Calculated properties

| compound | symmetry | method | density of states within about 0.2 eV of the Fermi level [states/eV per atom] |
|---|---|---|---|
| Ti₃Ru₂Mg₃ | P-62m | DFT-PBEsol | 0.874 |